Relaxed structures from a DFT study of the reaction NiCp2* → Ni(cyclo[CCHCHCHCH])(Cp)* + H* on Ni/Si-terminated NiSi(111) precovered with 5.2 Cl per nm²

They can include metastable forms and reference structures, such as a clean host or a free molecule. Learned potentials proposed many of the starting structures, and made any amorphous part.

A slab (Cl8Ni56Si64), relaxed in rev-vdW-DF2 with the first 68 atoms held:
128
Lattice="12.7812 0 0 -2.3901 12.0786 0 0 0 27.5" pbc="T T F"
Si 12.391 1.375 6
Si 5.402 4.395 6
Si 11.195 7.415 6
Si 4.207 10.434 6
Ni 7.761 0.351 6.214
Ni 0.773 3.371 6.214
Ni 6.566 6.391 6.214
Ni -0.422 9.41 6.214
Si 2.795 2.331 6.349
Si 8.588 5.351 6.349
Si 1.6 8.37 6.349
Si 7.393 11.39 6.349
Si 8.068 2.721 6.425
Si 1.08 5.741 6.425
Si 6.873 8.76 6.425
Si -0.115 11.78 6.425
Ni 10.09 1.681 6.56
Ni 3.102 4.701 6.56
Ni 8.895 7.721 6.56
Ni 1.907 10.74 6.56
Si 5.46 0.657 6.774
Si 11.253 3.677 6.774
Si 4.265 6.697 6.774
Si 10.058 9.716 6.774
Ni 4.741 2.824 7.511
Ni 10.534 5.844 7.511
Ni 3.546 8.863 7.511
Ni 9.339 11.883 7.511
Ni 1.213 1.257 7.78
Ni 7.007 4.277 7.78
Ni 0.018 7.296 7.78
Ni 5.811 10.316 7.78
Si 7.483 0.404 8.517
Si 0.494 3.424 8.517
Si 6.288 6.443 8.517
Si -0.701 9.463 8.517
Ni 8.646 2.4 8.731
Ni 1.658 5.42 8.731
Ni 7.451 8.439 8.731
Ni 0.463 11.459 8.731
Si 10.668 1.36 8.866
Si 3.16 1.75 8.942
Si 3.68 4.379 8.866
Si 8.953 4.77 8.942
Si 9.473 7.399 8.866
Si 1.965 7.789 8.942
Si 2.485 10.419 8.866
Si 7.758 10.809 8.942
Ni 5.182 0.71 9.077
Ni 10.975 3.73 9.077
Ni 3.987 6.749 9.077
Ni 9.78 9.769 9.077
Si 6.345 2.706 9.291
Si -0.643 5.725 9.291
Si 5.15 8.745 9.291
Si -1.838 11.765 9.291
Ni -0.167 1.853 10.028
Ni 5.627 4.873 10.028
Ni -1.362 7.892 10.028
Ni 4.432 10.912 10.028
Ni 9.087 0.286 10.296
Ni 2.099 3.305 10.296
Ni 7.892 6.325 10.296
Ni 0.903 9.345 10.296
Si 8.368 2.453 11.033
Si 1.38 5.472 11.033
Si 7.173 8.492 11.033
Si 0.185 11.512 11.033
Ni 3.756 1.416 11.162
Ni 8.363 10.52 11.227
Ni 9.514 4.466 11.255
Ni 2.542 7.505 11.273
Si 5.77 0.382 11.416
Si 11.032 0.804 11.405
Si 11.536 3.399 11.412
Si 4.57 6.424 11.427
Si 9.824 6.848 11.444
Si 10.369 9.452 11.417
Si 2.852 9.861 11.387
Si 4.035 3.791 11.496
Ni -0.953 5.746 11.519
Ni 6.045 2.729 11.55
Ni 4.904 8.796 11.617
Ni -2.093 11.826 11.576
Si 1.484 1.731 11.791
Si 7.212 4.746 11.778
Si 0.223 7.76 11.763
Si 6.065 10.785 11.76
Ni 6.493 6.965 12.648
Ni 7.629 0.89 12.738
Ni 0.642 3.916 12.685
Ni 9.955 2.336 12.84
Ni 2.935 5.348 12.836
Ni -0.576 10.007 12.756
Ni 1.773 11.401 12.83
Ni 8.762 8.394 12.86
Si 3.555 1.423 13.517
Ni 3.276 9.439 13.549
Ni 11.495 0.462 13.592
Si 9.191 4.377 13.633
Ni 10.354 6.451 13.619
Si 2.128 7.384 13.629
Si 8.085 10.458 13.576
Ni 4.598 3.503 13.747
Si -0.381 5.559 13.82
Si 6.66 2.564 13.864
Ni -0.17 7.753 13.932
Ni 5.691 10.59 13.917
Ni 1.113 1.68 13.975
Ni 6.873 4.756 13.964
Si 4.868 5.838 14.014
Si -1.817 11.434 13.985
Si 11.839 2.733 14.113
Si 5.057 8.236 14.087
Si 3.673 11.712 14.076
Si 2.384 3.566 14.228
Si 8.187 6.643 14.249
Si 10.577 8.769 14.201
Si 9.315 0.55 14.271
Si 1.149 9.661 14.267
Cl 1.337 0.297 15.848
Cl 5.802 9.252 15.899
Cl 5.77 0.191 16.087
Cl 11.659 3.33 16.137
Cl 9.178 0.862 16.317
Cl 7.873 6.609 16.316
Cl 10.268 9.142 16.26
Cl 1.029 9.731 16.342
